Q: What does r2SCAN give for Zn5Al2 [#127]?
A: The shortest Zn–Zn distance is 2.56 Å and the distance between the nearest zinc and aluminum atoms is 2.66 Å.

Task: estimate the r2SCAN+rVV10 result for hydrazinium pentazolate [#14].
Answer: distance between the nearest nitrogen and hydrogen atoms 1.02 Å and shortest N–N distance 1.31 Å

Q: What does r2SCAN+rVV10 give for K2HgGeTe4 [#121]?
A: The distance between the nearest germanium and tellurium atoms is 2.62 Å, the distance between the nearest mercury and tellurium atoms is 2.87 Å and the distance between the nearest potassium and tellurium atoms is 3.54 Å.

Q: What does r2SCAN+rVV10 give for RbBaUSe4 [I4mm]?
A: The distance between the nearest uranium and selenium atoms is 2.66 Å, the distance between the nearest barium and selenium atoms is 3.24 Å and the distance between the nearest rubidium and selenium atoms is 3.27 Å.